DFT results

| crystal | case | theory | result |
|---|---|---|---|
| vacancy-compensated Ba-doped Pca2₁ HfO2, Ba on 3.12% of cation sites and vacancies on 1.56% of O sites | (001) film at 0% biaxial strain, one quasi-random Hf31BaO63 cell | r²SCAN+rVV10 | Q_Bader(Ba), mean 1.53 e; Q_Bader(Hf), mean 2.73 e; Q_Bader(O), mean -1.37 e |
| polar orthorhombic (Pca21) ZrO2 with Ba on 3.12% of the cation sites and compensating vacancies on 1.56% of the O sites | (111) film at 0% biaxial strain, one quasi-random Zr31BaO63 cell | r²SCAN+rVV10 | Q_Bader(Ba), mean 1.53 e; Q_Bader(Zr), mean 2.68 e; Q_Bader(O), mean -1.34 e |